LAK on r2SCAN geometries gives a Ga atom (bonded to 4 O; 3.92 Å from the defect) at an O vacancy holding one H (charge +1; as H on metal; the missing O was bonded to 1 In and 2 Ga; nearest metals Ga at 1.7 Å, In at 2.2 Å, Ga at 2.4 Å, In at 3.2 Å and Ga at 3.6 Å) in a-In-Ga-O (cation ratio In:Ga = 1:2) (remark: such values missed their lab check; a learned potential made the glass) a ⁷¹Ga QCC (C_Q) of 18.5 MHz.
LAK on r2SCAN geometries predicts that a Ga atom (bonded to 4 O; 3.48 Å from the defect) at an O vacancy with one H 3.9 Å away (charge +1; as H on metal; the missing O was bonded to 3 Ga; the metals nearest to the vacant site are Ga at 1.8 Å, Ga at 2.1 Å, Ga at 2.4 Å, Ga at 2.9 Å and Ga at 3.2 Å) in a-Ga-Zn-O (cation ratio Ga:Zn = 5:1) (remark: such values missed their lab check; a learned potential made the glass) has a ⁷¹Ga QCC (C_Q) of 12.5 MHz.